First-principles data

Crystal & Space group & Case & Functional & Remark & Surface energy per unit area [J/m^2] & experiment \\
\hline
ordered Cd0.25Zn0.75O (010) surface & Cm, #8 & 5.0 Å thick film & PBE & doubtful: it includes the strain energy of another functional's geometry & 1.00 & - \\
Si2N2O (010) surface & Cmc21, #36 & 11.0 Å thick film & r2SCAN & - & 2.27 & - \\
B2NP (11-20) surface & R3m, #160 & 5.8 Å thick film & rSCAN & doubtful: it includes the strain energy of another functional's geometry & -0.07 & - \\
CdSnP2 (11-20) surface & R3m, #160 & 4.2 Å thick film & MACE-MPA-0 (machine-learned potential) & - & 0.41 & - \\
GaAl2P3 (11-20) surface & P3m1, #156 & 5.8 Å thick film & PET-OMAD-S (machine-learned potential) & - & 1.02 & - \\
TaWMo3 & Cm & (010) surface, 4.5 Å film & r2SCAN & doubtful: it includes the strain energy of another functional's geometry & 3.07 & - \\
SiO2 & I41/amd & (100) surface, 5.3 Å film & PBE+D3 & doubtful: it includes the strain energy of another functional's geometry & 1.47 & SiO2 (phase not stated): mean surface energy 0.307 J/m² (silica) \\
InBP2 (11-20) surface & R3m, #160 & 3.7 Å thick film & PBE & - & 0.10 & - \\
GaAl2Sb3 & P3m1 & (11-20) surface, 8.7 Å film & r²SCAN+rVV10 & doubtful: it includes the strain energy of another functional's geometry & 0.72 & - \\
omega-Zr (0001) surface & - & 14.5 Å thick film & PBEsol & - & 2.21 & Zr (α (hcp), P63/mmc): mean surface energy 1.9 J/m² \\
NaGe2N3 & Cmc21 & (110) surface, 15.1 Å film & r²SCAN+rVV10 & - & 1.42 & - \\
HfSnO4 & Cmmm & (010) surface, 3.5 Å film & r²SCAN+rVV10 & - & 2.41 & - \\